According to HSE06 hybrid DFT, a neutral Ti vacancy in Ti6Ru7Al16 (space group Fm-3m) (29-atom cell) has an electronic density of states near the Fermi level (within about 0.4 eV) of 0.357 states/eV per atom.
According to DFT (PBEsol), Pt$_4$PdYb (space group Cmmm) (remark: doubtful: two programs disagree under PBEsol) has an electronic density of states near the Fermi level (within about 0.4 eV) of 0.704 states/eV per atom and an alloy formation enthalpy from the P6/mmm parent compounds YbPt$_5$ and YbPd$_5$ of 9.103 meV/atom.
According to r²SCAN+SOC, a neutral Pt vacancy (V$_{\mathrm{Pt}}$) in PtRhSr$_6$ (space group P-31c) (supercell of 32 atoms) has an electronic density of states near the Fermi level (within about 0.4 eV) of 0.636 states/eV per atom.
According to HISS, Zn$_2$Pd$_4$PtRuSc$_8$ (space group C2/m) has an electronic density of states near the Fermi level (within about 0.4 eV) of 0.415 states/eV per atom.
According to DFT (PBEsol), Fe$_3$Nb (space group Pm-3m) has an electronic density of states near the Fermi level (within about 0.4 eV) of 1.217 states/eV per atom, a degree of spin polarisation around E$_F$ of -32.13 %, a max. atomic spin moment m$_s$ of 1.011 μ_B, a magnetocrystalline anisotropy per atom (positive favours an easy axis over an easy plane) of 0.000 meV/atom, an E$_{MCA}$/V (easy axis positive) of 0.000 MJ/m³ and a m$_L$ (most magnetic element) of 0.041 μ_B.
At the r2SCAN meta-GGA level, substitutional La on the Y site (La$_{\mathrm{Y}}$) in In$_6$YCa (space group P4/mmm) (site fraction 1/4) shows an electronic density of states near the Fermi level (within about 0.4 eV) of 0.447 states/eV per atom.
At the r2SCAN meta-GGA level, substitutional Ce on the Ti site (Ce$_{\mathrm{Ti}}$) (6-fold site) in epsilon-TiO (5.56% Ce doping) (remark: doubtful: the average over energy may be far from the value at the Fermi level itself, and can even change the other way) shows an electronic density of states near the Fermi level (within about 0.4 eV) of 0.324 states/eV per atom.
At the r²SCAN+SOC level, substitutional Hf on the Sc site (Hf$_{\mathrm{Sc}}$) (14-fold site) in Ru$_4$VSc$_3$ (space group P4/mmm) (site fraction 1/12) shows an electronic density of states near the Fermi level (within about 0.4 eV) of 0.509 states/eV per atom.
At the r²SCAN+D3(BJ)-ATM level, substitutional Sn on the Mg site (Sn$_{\mathrm{Mg}}$) in In$_8$Mg (space group I4/mmm) (site fraction 1/4) shows an electronic density of states near the Fermi level (within about 0.4 eV) of 0.432 states/eV per atom.
According to r²SCAN+SOC, Hf$_2$Si (space group I4/mcm) has an electronic density of states near the Fermi level (within about 0.4 eV) of 0.400 states/eV per atom.
At the MVS level, substitutional Ge on the Ga site (Ge$_{\mathrm{Ga}}$) in GaIn$_3$P$_2$Sb$_2$ (space group R3m) (site fraction 1/4) shows an electronic density of states near the Fermi level (within about 0.4 eV) of 0.134 states/eV per atom.
At the vdW-DF-cx level, substitutional Zn on the Cu site (Zn$_{\mathrm{Cu}}$) in HgCu$_2$GeS$_2$Te$_2$ (space group Fmm2) (site fraction 1/8) shows an electronic density of states near the Fermi level (within about 0.4 eV) of 0.157 states/eV per atom.
At the DFT-LDA level, substitutional Bi on the Ge site (Bi$_{\mathrm{Ge}}$) (9-fold site) in Ca$_5$Ge$_3$H (space group Fmmm) (site fraction 1/12) shows an electronic density of states near the Fermi level (within about 0.4 eV) of 0.445 states/eV per atom.
At the DFT (PBEsol) level, a neutral Ge vacancy (V$_{\mathrm{Ge}}$) in WNbGeSi$_3$ (space group P4mm) (supercell of 24 atoms) shows an electronic density of states near the Fermi level (within about 0.4 eV) of 0.436 states/eV per atom.
At the DFT-LDA level, L21 InCo$_2$Fe shows an electronic density of states near the Fermi level (within about 0.4 eV) of 0.828 states/eV per atom, a degree of spin polarisation around E$_F$ of -42.32 % and a max. atomic spin moment m$_s$ of 2.757 μ_B.
According to DFT (PBEsol), Rh2PdZn9 (space group P4/mmm) has an electronic density of states near the Fermi level (within about 0.4 eV) of 0.391 states/eV per atom.
At the HSE06 hybrid DFT level, Al$_7$Ti$_6$ (space group R-3m) shows an electronic density of states near the Fermi level (within about 0.4 eV) of 0.375 states/eV per atom.
According to MS-PBEl, SnNbTi$_2$ (space group P4/mmm) has an electronic density of states near the Fermi level (within about 0.4 eV) of 0.853 states/eV per atom.
At the TM level, TiZr$_3$Te$_8$ (space group R-3m) (remark: doubtful) shows an electronic density of states near the Fermi level (within about 0.4 eV) of 0.349 states/eV per atom.
At the r2SCAN meta-GGA level, substitutional W on the Mo site (W$_{\mathrm{Mo}}$) in AlMo$_4$S$_8$ (space group F-43m) (site fraction 1/8) shows an electronic density of states near the Fermi level (within about 0.4 eV) of 0.430 states/eV per atom, a degree of spin polarisation around E$_F$ of -25.81 %, a total magnetic moment per cell of 1.991 μ_B and a max. atomic spin moment m$_s$ of 0.270 μ_B.
According to DFT-LDA, InLa$_2$Ge$_2$ (space group P4/mbm) has an electronic density of states near the Fermi level (within about 0.4 eV) of 0.448 states/eV per atom.
At the DFT-LDA level, substitutional Te on the Sb site (Te$_{\mathrm{Sb}}$) (next to 1 Al and 3 In) in Al$_5$InP$_4$Sb$_2$ (space group P3m1) (site fraction 1/6) shows an electronic density of states near the Fermi level (within about 0.4 eV) of 0.198 states/eV per atom.
According to r²SCAN+rVV10, a neutral Ni vacancy (V$_{\mathrm{Ni}}$) (site 2 of 4) in Zn$_2$Ni$_9$Sb (space group P4/mmm) (supercell of 48 atoms) has an electronic density of states near the Fermi level (within about 0.4 eV) of 0.778 states/eV per atom, a degree of spin polarisation around E$_F$ of -47.30 %, a total magnetic moment per cell of 11.41 μ_B and a max. atomic spin moment m$_s$ of 0.585 μ_B.
According to DFT-LDA, Hf2ZrNbN4 (space group P-6m2) has an electronic density of states near the Fermi level (within about 0.4 eV) of 0.347 states/eV per atom.
According to HSEsol, Cr$_5$Mo$_4$ (space group I4/mmm) has an electronic density of states near the Fermi level (within about 0.4 eV) of 0.485 states/eV per atom.
According to DFT (PBEsol), AuNiBi (space group F-43m) has an electronic density of states near the Fermi level (within about 0.4 eV) of 0.507 states/eV per atom.
At the DFT (PBEsol) level, a neutral Al-on-Mg antisite defect (Al$_{\mathrm{Mg}}$) in AlZn$_2$Y$_3$Mg$_3$ (space group P31m) (supercell of 27 atoms) shows an electronic density of states near the Fermi level (within about 0.4 eV) of 0.644 states/eV per atom.
At the DFT (PBEsol) level, substitutional Ag on the Pt site (Ag$_{\mathrm{Pt}}$) in CoPtO$_2$ (space group R-3m) (25% Ag doping) shows an electronic density of states near the Fermi level (within about 0.4 eV) of 0.330 states/eV per atom.
At the HSE06 hybrid DFT level, Ca$_5$Ge$_3$ (space group I4/mcm) (remark: doubtful: the average over energy may be far from the value at the Fermi level itself, and can even change the other way) shows an electronic density of states near the Fermi level (within about 0.4 eV) of 0.391 states/eV per atom.
According to r2SCAN meta-GGA, a neutral Zn-on-La antisite defect (Zn$_{\mathrm{La}}$) in ZnAg$_2$La (space group R-3m) (supercell of 32 atoms) has an electronic density of states near the Fermi level (within about 0.4 eV) of 0.563 states/eV per atom.
According to MS-B86bl, Nb6Mn5Ru (space group Immm) has an electronic density of states near the Fermi level (within about 0.4 eV) of 0.444 states/eV per atom.
According to rev-vdW-DF2, CuPd$_5$Mg$_4$ (space group P4/mmm) has an electronic density of states near the Fermi level (within about 0.4 eV) of 0.306 states/eV per atom.